DFT results

## Y3OsZn2 (P4/mmm)
optB88-vdW results
remark: without LO-TO splitting
maximum zone-center phonon frequency (no LO-TO splitting): 202 cm^-1

## Ta₂Nb₂CN (P3m1), ε_biax = +1% in the (0001) plane
r2SCAN meta-GGA results
remark: without LO-TO splitting
maximum zone-center phonon frequency (no LO-TO splitting): 622 cm^-1

## CaMgAu2 (P4/mmm), +1.2% shear strain between [100] and [001]
vdW-DF results
remark: without LO-TO splitting
maximum zone-center phonon frequency (no LO-TO splitting): 224 cm^-1

## MgPb₂SnSe₄ (C2/m), external pressure of 3 GPa
HSE06 hybrid DFT results
remark: without LO-TO splitting
maximum zone-center phonon frequency (no LO-TO splitting): 213 cm^-1

## In₃AlP₃Sb (Pmm2)
r2SCAN meta-GGA results
remark: without LO-TO splitting
maximum zone-center phonon frequency (no LO-TO splitting): 391 cm^-1

## VPbO₂ (R-3m), +2% [11-20] uniaxial strain, lateral dimensions fixed
r2SCAN meta-GGA results
remark: doubtful: the cells may be in different spin or electronic states, so their differences needn't come from the stated change; without LO-TO splitting
maximum zone-center phonon frequency (no LO-TO splitting): 498 cm^-1

## InAl2CNO (R-3m)
r2SCAN meta-GGA results
remark: without LO-TO splitting
maximum zone-center phonon frequency (no LO-TO splitting): 708 cm^-1

## Zn2C (P63/mmc)
DFT (PBEsol) results
remark: without LO-TO splitting
maximum zone-center phonon frequency (no LO-TO splitting): 453 cm^-1

## Hg₄S₃Te (Amm2), fixed Cd₄S₃Te cell
r2SCAN meta-GGA results
remark: without LO-TO splitting
maximum zone-center phonon frequency (no LO-TO splitting): 270 cm^-1

## Pt₄Sn (I4/m)
HSE12s results
remark: without LO-TO splitting
maximum zone-center phonon frequency (no LO-TO splitting): 160 cm^-1

## LuTiAl₆ (P4/mmm)
DFT (PBEsol) results
remark: without LO-TO splitting
maximum zone-center phonon frequency (no LO-TO splitting): 330 cm^-1

## Mg₃SnO (Pm-3m), fixed Mg₃GeO cell
MACE-MPA-0 (machine-learned potential) results
remark: without LO-TO splitting
maximum zone-center phonon frequency (no LO-TO splitting): 410 cm^-1

## Ga3Al5As4P4 (R3m)
r2SCAN meta-GGA results
remark: without LO-TO splitting
maximum zone-center phonon frequency (no LO-TO splitting): 469 cm^-1

## KIrSe₂ (R3m)
r2SCAN meta-GGA results
remark: without LO-TO splitting
maximum zone-center phonon frequency (no LO-TO splitting): 216 cm^-1

## Ge2TeSe4S2 (C2)
r2SCAN+rVV10 results
remark: without LO-TO splitting
maximum zone-center phonon frequency (no LO-TO splitting): 320 cm^-1

## Al₅As₄Sb (Imm2)
DFT (PBEsol) results
remark: without LO-TO splitting
maximum zone-center phonon frequency (no LO-TO splitting): 360 cm^-1

## ZrPd2O6 (P-31m)
DFT (PBEsol) results
remark: without LO-TO splitting
maximum zone-center phonon frequency (no LO-TO splitting): 717 cm^-1

## Ba₄O₃ (P-43m)
DFT (PBEsol) results
remark: without LO-TO splitting
maximum zone-center phonon frequency (no LO-TO splitting): 329 cm^-1

## Cs2AuAs (Cmcm)
PET-MAD-S 1.6 (machine-learned potential) results
remark: without LO-TO splitting
maximum zone-center phonon frequency (no LO-TO splitting): 200 cm^-1

## GeS₂ (P4₁2₁2)
DFT (PBEsol) results
remark: without LO-TO splitting
maximum zone-center phonon frequency (no LO-TO splitting): 419 cm^-1

## Co₂AlSi (Fm-3m)
vdW-DF2 results
remark: without LO-TO splitting
maximum zone-center phonon frequency (no LO-TO splitting): 326 cm^-1

## HgZn₄S₅ (I-4m2)
HSE06 hybrid DFT results
remark: without LO-TO splitting
maximum zone-center phonon frequency (no LO-TO splitting): 330 cm^-1

## Al₂B₅N₆P (R3m), (0001) in-plane biaxial strain of +3%, no out-of-plane cell relaxation
PET-OMat-S (machine-learned potential) results
remark: without LO-TO splitting
maximum zone-center phonon frequency (no LO-TO splitting): 1146 cm^-1

## TiPtS₃Se (P3m1), ε_biax = -1.6% in the (0001) plane
r2SCAN+D3(BJ) results
remark: without LO-TO splitting
maximum zone-center phonon frequency (no LO-TO splitting): 378 cm^-1

## PdSeO4 (C2/c), +1.2% uniaxial strain along [100]
DFT (PBEsol) results
remark: without LO-TO splitting
maximum zone-center phonon frequency (no LO-TO splitting): 802 cm^-1

## Hf2PtS6 (P-3m1), -2% uniaxial strain along [11-20]
rVV10 results
remark: without LO-TO splitting
maximum zone-center phonon frequency (no LO-TO splitting): 327 cm^-1

## MgCd₇Te₈ (P3m1)
DFT (PBEsol) results
remark: without LO-TO splitting
maximum zone-center phonon frequency (no LO-TO splitting): 243 cm^-1

## PbHg₄Se₂Te₃ (I-4m2)
r2SCAN meta-GGA results
remark: without LO-TO splitting
maximum zone-center phonon frequency (no LO-TO splitting): 149 cm^-1

## CsAgSnCl₆ (P312)
HSE06 hybrid DFT results
remark: without LO-TO splitting
maximum zone-center phonon frequency (no LO-TO splitting): 301 cm^-1

## Na₄PdPtH₄ (Cmmm)
PET-MAD-S 1.6 (machine-learned potential) results
remark: without LO-TO splitting
maximum zone-center phonon frequency (no LO-TO splitting): 2013 cm^-1

## HgCdSSe (P6₃mc)
Stillinger-Weber (force field) results
remark: without LO-TO splitting
maximum zone-center phonon frequency (no LO-TO splitting): 344 cm^-1

## Hg₃Zn₄Se₇ (R3), fixed Cd₃Zn₄Se₇ cell
PET-OMat-S (machine-learned potential) results
remark: without LO-TO splitting
maximum zone-center phonon frequency (no LO-TO splitting): 203 cm^-1